Compound & Space group & System & Method & Remark & Surface energy [J/m2] \\
\hline
orthorhombic Cd3S2Te (1 0 0) & Imm2, orthorhombic & 8.5 Å film & r²SCAN+SOC & doubtful: it includes the strain energy of another functional's geometry & 0.3 \\
CsTlCu2Cl4 & I222 & (100) surface, 11.1 Å film & r²SCAN+D3(BJ)-ATM & doubtful: it includes the strain energy of another functional's geometry & 0.2 \\
trigonal intermetallic Au7Ag2 (0001) & P-31m, trigonal & 14.2 Å film & DFT-r2SCAN & - & 0.8 \\
rhombohedral titanium tantalum zinc carbide TiTaZnC (11-20) & R3m, rhombohedral & 4.6 Å film & HISS+SOC & doubtful: it includes the strain energy of another functional's geometry & 2.7 \\
monoclinic cobalt manganese sulfide CoMnS3 (0 1 0) & P21/m, monoclinic & 9.8 Å film & HISS & doubtful: it includes the strain energy of another functional's geometry & 1.6 \\
tetragonal ordered Mg0.8Zn0.2In (1 1 0) & P4/mmm, tetragonal & 6.7 Å film & r²SCAN+SOC & doubtful: it includes the strain energy of another functional's geometry & 0.6 \\
tetragonal intermetallic Li2AuSn2 (0 0 1) & I41/amd, tetragonal & 4.9 Å film & DFT-r2SCAN & - & 0.9 \\
hexagonal intermetallic YbCdSn (10-10) & P-62m, hexagonal & 12.9 Å film & DFT-HSE06 & doubtful: it includes the strain energy of another functional's geometry & 0.9 \\